Simulation summary

Compound	Symmetry	Case	Theory	Remark	Formation energy E_f of the defect with charge +2 for a Fermi level at the top of the valence band [eV]	Formation energy E_f of the defect with charge +1 for a Fermi level at the top of the valence band [eV]	Defect formation enthalpy with the Fermi energy at midgap [eV]
luzonite AlAs4Ga3	P-43m	chromium interstitial defect, atomically ordered alloy, growth limit most favourable to defect formation, chromium chemical potential of -0.07 eV measured from the element	r2SCAN with HSE06 band edges	a lower state may be missing; not checked against measurements	1.16	1.14	1.98